[BLYP] V2PdNi [Cmmm]: electronic DOS in a window of about ±0.4 eV centered on the Fermi energy = 0.996 states/eV per atom
[MS0] (100) Ba2AgSbO6 surface [I4/m], 5.6 Å thick film: calculated direct band gap = 0.664 eV
[PBEsol] ScCoPdZn [F-43m], Au substituting for Pd, 1 in 8: electronic DOS in a window of about ±0.4 eV centered on the Fermi energy = 0.540 states/eV per atom, spin polarization near the Fermi level = 1.40 %, total spin moment m_s of the cell = 0.516 μ_B, maximum local spin moment = 0.424 μ_B
[BLYP] (11-20) In4AlN2As3 surface [R3m], 3.9 Å thick film: VBM depth below vacuum = 4.68 eV
[r2SCAN] (110) V5Cr4Ni surface [P4/mmm], 6.1 Å thick film: E_vac − E_F = 4.89 eV
[HSE06] Y6IrO12 [R-3], neutral O interstitial, 38-atom cell: calculated largest energy gap near the Fermi level = 2.728 eV, calculated E_gap (HOMO-LUMO) = 1.906 eV, total spin moment m_s of the cell = 6 μ_B, maximum local spin moment = 1.482 μ_B
[r²SCAN+rVV10] VNi7 [Fm-3m], neutral Ni vacancy (next to 12 Ni), 32-atom cell, Ni-rich (remark: doubtful): defect formation energy = 1.41 eV
[PBEsol] TiMn2Al [Fm-3m]: volume per atom = 12.7 Å^3/atom
[r2SCAN] L12 MnPt3, Ga on the Mn site (GaMn), site fraction 1/8: substitutional energy = 0.34 eV
[PBEsol] NaCuMnSe2 [Cm], neutral Se-on-Cu antisite defect (SeCu), 30-atom supercell, elemental reference states: defect formation energy = 1.19 eV
[RS-DDH] RbScIn2Cl6 [R3], neutral In-site vacancy (VIn) (site 2 of 2), simulation box of 30 atoms: calculated E_gap (HOMO-LUMO) = 2.189 eV, total spin moment m_s of the cell = 1 μ_B, maximum local spin moment = 0.391 μ_B
[PET-OMat-S (machine-learned potential)] SnGe3Si [Cm], neutral Si vacancy (site 2 of 2), 30-atom cell, from the pure elements: defect formation energy = 2.16 eV
[PBEsol] RbBeI3 [C2/m], Te on the I site (TeI) (3-fold site), site fraction 1/18: total spin moment m_s of the cell = 1 μ_B, maximum local spin moment = 0.322 μ_B
[r2SCAN] (100) RbKSc2As2O surface [I4mm], 10.8 Å thick film: surface energy per unit area = 0.95 J/m²
[optB88-vdW] (100) Pb3CdS4 surface [Imm2], 4.1 Å thick film: electron affinity χ = 2.90 eV
[SevenNet-l3i5 (machine-learned potential)] Y4CSn2 [I4/mmm]: bulk elastic modulus = 65 GPa